First-principles data

## Ge5Si4C3 (Pm), +3.6% shear strain between [001] and [010]
DFT-PBEsol results
density of states within about 0.4 eV of the Fermi energy: 0.117 states/eV per atom
total energy per atom referenced to zero strain: 4.225 meV atom⁻¹
stress in shear: 2.295 GPa

## AuCu3-type YTl3, on the lattice of UTl3
DFT-PBEsol results
density of states within about 0.4 eV of the Fermi energy: 0.506 states/eV per atom
highest phonon frequency at q = 0 for the cell used in the calculation: 141.2 1/cm

## Ir2Ga5 (C2/c), -3% uniaxial strain along [010]
OFR2 results
density of states within about 0.4 eV of the Fermi energy: 0.183 states/eV per atom

## LuNi2Ge2 (I4/mmm), on the lattice of UNi2Ge2
r2SCAN+SOC results
density of states within about 0.4 eV of the Fermi energy: 0.621 states/eV per atom

## Ni6InGaN (P42/mmc)
SCAN+rVV10 results
density of states within about 0.4 eV of the Fermi energy: 0.586 states/eV per atom

## Pd2CuGe (Pmmn)
DFT (r2SCAN) results
density of states within about 0.4 eV of the Fermi energy: 0.399 states/eV per atom

## ZrNbMo2S8 (P-6m2)
r2SCAN+D3(BJ) results
density of states within about 0.4 eV of the Fermi energy: 0.300 states/eV per atom

## Ti2PtAl3 (P63/mmc)
GAM results
density of states within about 0.4 eV of the Fermi energy: 0.980 states/eV per atom
maximum spin magnetic moment on a single atom: 0.000 Bohr magnetons

## HfTiZr2O2 (P1), at 4.5 GPa
HSE03 results
density of states within about 0.4 eV of the Fermi energy: 0.265 states/eV per atom

## Nb3VAu2 (P-1)
hybrid DFT (HSE06) results
density of states within about 0.4 eV of the Fermi energy: 0.516 states/eV per atom

## Hf3TiTa4Si4 (Amm2), -1% uniaxial strain along [010]
DFT-PBEsol results
density of states within about 0.4 eV of the Fermi energy: 0.502 states/eV per atom
total energy per atom referenced to zero strain: 1.961 meV atom⁻¹
uniaxial stress (tension positive): -3.631 GPa

## Ta2AsP (Imm2), Imm2 order with 17% unlike pairs
MS-B86bl results
density of states within about 0.4 eV of the Fermi energy: 0.194 states/eV per atom

## Ta3Nb4Ru6 (R-3m)
DFT-PBEsol results
density of states within about 0.4 eV of the Fermi energy: 1.008 states/eV per atom

## Mg2Sc3MnS8 (R-3m), at 3 GPa
DFT (r2SCAN) results
density of states within about 0.4 eV of the Fermi energy: 0.138 states/eV per atom
DOS spin polarization near EF: 99.91 %
maximum spin magnetic moment on a single atom: 3.705 Bohr magnetons

## Ni12AlP3 (P4/mmm), at 6 GPa
hybrid DFT (HSE06) results
density of states within about 0.4 eV of the Fermi energy: 0.385 states/eV per atom

## Mg3IrO6 (R-3), +2% biaxial strain in the (0001) plane
DFT-PBEsol results
density of states within about 0.4 eV of the Fermi energy: 0.621 states/eV per atom
total energy per atom referenced to zero strain: 5.703 meV atom⁻¹
half-trace of the in-plane stress tensor (compression negative): 4.371 GPa